{"compound": "amorphous InGaZnO4 with a low mass density of 5.53 g cm⁻³", "system": "Ga atom (bonded to 4 O; 3.60 Å from the defect) at interstitial H (charge +1; as a hydroxyl; nearest metals In at 2.6 Å, In at 2.6 Å, In at 2.7 Å, Ga at 2.8 Å and Ga at 2.8 Å)", "method": "LAK on r2SCAN geometries", "remark": "such values missed their lab check; a learned potential made the glass; includes a lasting rearrangement of the glass", "⁷¹Ga C_Q [MHz]": -25.0}
{"compound": "amorphous Ga2O3", "system": "Ga atom (bonded to 4 O; 3.59 Å from the defect) at an O vacancy (charge +2; the missing O was bonded to 4 Ga; nearest metals Ga at 2.1 Å, Ga at 2.2 Å, Ga at 2.3 Å, Ga at 2.4 Å and Ga at 3.3 Å)", "method": "LAK on r2SCAN geometries", "remark": "such values missed their lab check; a learned potential made the glass; the sign means little, as η is near 1", "⁷¹Ga C_Q [MHz]": -13.6}
{"compound": "amorphous In-Ga-Zn oxide (In:Ga:Zn = 4:2:3)", "system": "Ga atom (bonded to 4 O at 1.79 to 1.87 Å), defect-free, quenched sample 4", "method": "r2SCAN with semicore states", "remark": "such values missed their lab check; a learned potential made the glass", "⁷¹Ga C_Q [MHz]": 17.8}
{"compound": "amorphous multicomponent oxide with In, Ga and Zn cations in a mole ratio of 1:3:2", "system": "Ga atom (bonded to 4 O; 3.87 Å from the defect) at an O vacancy holding two H (charge 0; as two H on metals; the missing O was bonded to 2 In and 1 Ga; nearest metals In at 1.8 Å, Ga at 1.8 Å, In at 2.3 Å, Ga at 3.1 Å and Ga at 3.2 Å)", "method": "LAK on r2SCAN geometries", "remark": "such values missed their lab check; a learned potential made the glass; the sign means little, as η is near 1", "⁷¹Ga C_Q [MHz]": -19.0}
{"compound": "amorphous multicomponent oxide with In, Ga and Zn cations in a mole ratio of 1:2:1", "system": "Ga atom (bonded to 4 O at 1.82 to 1.85 Å), defect-free, melt-quenched sample 2", "method": "LAK on r2SCAN geometries", "remark": "such values missed their lab check; a learned potential made the glass", "⁷¹Ga C_Q [MHz]": -5.6}
{"compound": "amorphous In-Ga-Zn oxide (In:Ga:Zn = 2:3:1)", "system": "Ga atom (bonded to 5 O; 2.85 Å from the defect) at an O vacancy holding one H (charge -1; as H on metal; the missing O was bonded to 1 In and 2 Ga; nearest metals Ga at 1.8 Å, Ga at 1.8 Å, In at 2.1 Å, Ga at 3.6 Å and Ga at 3.6 Å)", "method": "LAK on r2SCAN geometries", "remark": "such values missed their lab check; a learned potential made the glass; it may ionize in a larger cell; metals trap two of the electrons, and in HSE06 such forms are almost never as stable as charge +1", "⁷¹Ga C_Q [MHz]": 8.8}
{"compound": "amorphous gallium zinc oxide with an atomic Ga:Zn ratio of 5:1", "system": "Ga atom (bonded to 5 O at 1.88 to 2.01 Å) (the higher in coupling of 2 such), defect-free, melt-quenched sample 1", "method": "r²SCAN", "remark": "such values missed their lab check; a learned potential made the glass", "⁷¹Ga C_Q [MHz]": 21.1, "asymmetry parameter of the nuclear quadrupole interaction": 0.24}
{"compound": "amorphous multicomponent oxide with In, Ga and Zn cations in a mole ratio of 3:2:1", "system": "Ga atom (bonded to 5 O; 2.71 Å from the defect) at an O vacancy holding two H (charge 0; as two H on metals; the missing O was bonded to 2 In and 1 Zn; nearest metals In at 2.0 Å, Zn at 2.3 Å, In at 2.4 Å, Ga at 2.8 Å and Ga at 3.4 Å)", "method": "HSE06 on r2SCAN geometries", "remark": "such values missed their lab check; a learned potential made the glass", "⁷¹Ga C_Q [MHz]": -26.0}
{"compound": "amorphous In-Ga-Zn oxide (In:Ga:Zn = 2:1:1)", "system": "Ga atom (bonded to 5 O; 3.48 Å from the defect) at interstitial H (charge +1; as a hydroxyl; nearest metals In at 2.6 Å, Ga at 2.6 Å, In at 2.7 Å, Ga at 2.8 Å and In at 2.8 Å)", "method": "r²SCAN", "remark": "such values missed their lab check; a learned potential made the glass", "⁷¹Ga C_Q [MHz]": -7.8, "asymmetry parameter of the nuclear quadrupole interaction": 0.73}
{"compound": "amorphous indium gallium oxide with an atomic In:Ga ratio of 1:2", "system": "Ga atom (bonded to 6 O at 1.86 to 2.20 Å), defect-free, melt-quenched sample 1", "method": "HSE06 on r2SCAN geometries", "remark": "such values missed their lab check; a learned potential made the glass", "⁷¹Ga C_Q [MHz]": 29.8}